First-principles data

Within DFT-LDA, TiAg2Sb (P4/mmm, No. 123) is found to have a calculated E_g of 0.00 eV.